Simulation summary

When the neutral point defect V(W) in titanium tungsten aluminum carbide TiWAlC [P3̄m1, no. 164] (vs. pure elements, 32 atoms/cell) is calculated with MACE-MPA-0 (machine-learned potential), the formation energy is 2.0 eV.
We ran SevenNet-l3i5 (machine-learned potential) on the neutral point defect Mg(Ge) in Mg₂TiGeO₆ [R3, no. 146] (vs. pure elements, 40 atoms/cell) and found that its formation energy is 1.2 eV.
When the neutral point defect Alᵢ in Al₂NP [R3m, no. 160] (vs. pure elements, 28 atoms/cell) is calculated with SevenNet-l3i5 (machine-learned potential), the formation energy is 1.9 eV.
When the neutral point defect V(N) (site 2 of 8) in ordered Sn₀.₅Ge₁.₅SiN₄ [Pm, no. 6] (vs. pure elements, 28 atoms/cell) is calculated with MACE-MPA-0 (machine-learned potential), the formation energy is 1.4 eV.